Computed values

compound  symmetry  method  result
Al1 B2 Ga1 N4  Cm, #8  MACE-MPA-0 (machine-learned potential)  lowest zone-center optical phonon frequency (negative if imaginary) 179.6 cm^-1
copper  Fm-3m, #225  DFT (LDA)  density of states within about 0.2 eV of the Fermi energy 0.288 states/eV per atom; average Fermi velocity 11.19 10⁵ m/s